Simulation summary

Ni₂IrSb₆ (P3̄1m), Pt at the Ni position (Pt(Ni)), site fraction 1/6 / SOGGA / density of states within about 0.4 eV of the Fermi energy: 0.316 states/eV per atom
AgLaMgCa (P4mm) / r2SCAN meta-GGA / length of lattice vector a: 3.810 Å / c-axis length: 7.927 Å